First-principles data

A neutral Al monovacancy (site 1 of 3) in ordered In<sub>0.25</sub>Al<sub>0.75</sub>P (No. 160) (32-atom cell, chemical potentials of the pure elements) was studied in LAK (remark: doubtful: it includes the strain energy of another functional's geometry), where its ΔE<sub>f</sub> equals 5.31 eV.
Within GGA-PBEsol, Li2AgPSe4 (I-42m) is found to have a k (193 nm) of 1.495 and a polarization-averaged long-wavelength refractive index of 2.683.
Within HSE, a (010)-oriented surface of palladium gallium telluride (Pd<sub>8</sub>GaTe<sub>2</sub>) (No. 2) (12.0 Å thick) is found to have a D(E) averaged from about 0.2 eV below to about 0.2 eV above E<sub>F</sub> of 0.356 states/eV per atom.
A (010)-oriented surface of scandium iron telluride (Sc<sub>4</sub>FeTe) (No. 15) (12.1 Å thick) was studied in HSE, where its D(E) averaged from about 0.2 eV below to about 0.2 eV above E<sub>F</sub> equals 0.715 states/eV per atom.
A Mg substitutional on Ga in a sheet of ordered In<sub>0.5</sub>Ga<sub>0.5</sub>S<sub>0.5</sub>Se<sub>0.5</sub> (1 out of 9) was studied in r²SCAN, where its cell parameter a equals 3.842 Å, its thickness excluding van der Waals radii equals 5.009 Å, its avg. dopant–NN distance (4 neighbors) equals 2.624 Å and its per-atom area change ΔA/A<sub>0</sub> equals 1.513 %.
Within r²SCAN, a Si substitutional on In (next to 3 P and 1 Sb) in In<sub>2</sub>Al<sub>4</sub>P<sub>3</sub>Sb<sub>3</sub> (No. 156) (1 out of 8) (remark: doubtful: the moment doesn't fit the electron count, so bands are partly filled on this k-mesh) is found to have a total spin magnetic moment of the cell of 0.773 μB and a maximum local spin moment of 0.095 μB.
Within HSE, Ge2TeSe4S2 (Cm) (remark: doubtful: it includes the strain energy of another functional's geometry) is found to have a formation energy per atom of -0.04 eV per atom.
ordered KTa<sub>0.5</sub>Nb<sub>0.5</sub>O<sub>3</sub> (No. 44) was studied in EV93 (remark: doubtful), where its hole effective mass (harmonic mean over directions) equals 1.724 m₀.
Within GGA-PBEsol, In substituting for Sn in Hf5SnSb2 (C2/c) (1 in 4) is found to have a ΔE<sub>sub</sub> of 0.30 eV.
Within GGA-PBEsol, CuAg<sub>3</sub>Cd<sub>2</sub>Ge<sub>2</sub>Te<sub>8</sub> (No. 5) is found to have a formation energy per atom of -0.11 eV per atom.
Hg substituting for Ga in Mg2GaSbN4 (Pmn21) (1 in 4) was studied in r²SCAN, where its calculated width of the largest electronic gap close to E<sub>F</sub> equals 1.188 eV and its calculated E<sub>LUMO</sub> − E<sub>HOMO</sub> equals 0.274 eV.
A neutral Zn monovacancy (site 1 of 2) in beryllium zinc telluride (BeZnTe<sub>2</sub>) (No. 8) (32-atom cell, chemical potentials of the pure elements) was studied in TM (remark: doubtful: it includes the strain energy of another functional's geometry), where its ΔE<sub>f</sub> equals 2.16 eV.